First-principles data

With rev-vdW-DF2, we obtain for Br substituting for Se (site 2 of 3) in Pt5Se6Te4 (P-1) (1 in 12) a density of states within about 0.4 eV of the Fermi level of 0.398 states/eV per atom.